[DFT (LDA)] α-Ti [P6₃/mmc], uniaxially strained by +1% along [11-20], zero transverse strain: lowest optical phonon at the zone centre (negative if imaginary) = 101.5 cm⁻¹
[DFT-r2SCAN] GeSi₆C₇ [I-4m2] (remark: doubtful): electron effective mass = 0.32 m_e
[DD-PBE0] Mg2SeTe [P4/mmm], +1.12% shear strain between [100] and [001]: calculated band gap = 1.36 eV
[PET-OMat-S (machine-learned potential)] pyrochlore Ca₂Ta₂O₇, -1.5% uniaxial deformation along [111]: energy relative to the unstrained cell = 2.433 meV/atom, uniaxial stress, positive in tension = -3.925 GPa